DFT results

According to HSE06, a Ni-on-In substitution (Ni_In) in bixbyite indium oxide (charge 0, spin 1/2, on the In site with 6 O at a mean 2.18 Å, about Ci symmetry, nucleus: In with 6 O at 2.11 to 2.25 Å, 3.79 Å from the atom with the most spin, mean of 2 alike) (remark: the isotropic part lacks core polarization) has a smallest-magnitude principal value of the ¹¹⁵In hyperfine tensor of 21.6 MHz, a ¹¹⁵In A-tensor principal component (middle in magnitude) of 22.0 MHz and a largest-magnitude principal value of the ¹¹⁵In hyperfine tensor of 22.4 MHz.
At the HSE06 level, the F-F pair (Fᵢ–Fᵢ) in InGaZnO₄ (IGZO) (P2/m, No. 10) (Ga and Zn ordered in rows, charge -1, spin 1/2, about Cs symmetry, nucleus: In with 6 O at 2.15 to 2.24 Å, 4.58 Å from the atom with the most spin, mean of 2 alike) (remark: this charge is never the stable one; the isotropic part lacks core polarization) shows a smallest-magnitude principal value of the ¹¹⁵In hyperfine tensor of -8.01 MHz, a ¹¹⁵In A-tensor principal component (middle in magnitude) of -13.2 MHz and a largest-magnitude principal value of the ¹¹⁵In hyperfine tensor of -13.4 MHz.